According to r2SCAN, Yb4MgPd (No. 216) has a density of states at the Fermi level of 1.07 per eV per atom.
According to HSE06, CdBrCl (No. 160) has a calculated band gap Eg of 4.20 eV.
According to r2SCAN, HfZn2Ge (P4/mmm) has a N_5d(EF) of Hf in states/(eV·Hf atom) of 0.65, a N_3d(EF) of Zn in states/(eV·Zn atom) of 0.012, a N_4s(EF) of Ge in states/(eV·Ge atom) of 0.057 and a N_4p(EF) of Ge in states/(eV·Ge atom) of 0.22.
At the r2SCAN+rVV10 shifted to the HSE06 gap level, Si2As2O7 (No. 2) shows a 589 nm refractive index along an indicatrix axis inclined at 34° to b of 1.68, a principal index of refraction at λ = 589 nm with vibration direction 21° from c of 1.73 and a RI at 589 nm (vibration direction 32° from a) of 1.75.
At the r2SCAN level, Sr2LaPtO6 (No. 225) shows an intensity reflection coefficient at 450 nm of 13 %, an intensity reflection coefficient at 550 nm of 10 %, an intensity reflection coefficient at 633 nm of 11 % and an intensity reflection coefficient at 650 nm of 11 %.
According to HSE06, C13H19ClO4 (P21) has a calculated minimum direct energy gap of 5.80 eV and a calculated band gap with SOC of 5.80 eV.
At the r2SCAN level, Ca2PtAl3 (R-3m) shows a ratio of absorption cross-section to particle volume for a small sphere suspended in water at wavelengths of 400 to 700 nm of 29 μm²/μm³ and a ratio of absorption cross-section to particle volume for a small sphere suspended in water at wavelengths of 700 to 1350 nm of 4.3 μm²/μm³.
At the r2SCAN level, Sr2LaMg2In2 (No. 166) shows an optical dielectric constant (real part, 633 nm) of -1.2 and an imaginary permittivity ε″ at 633 nm of 17.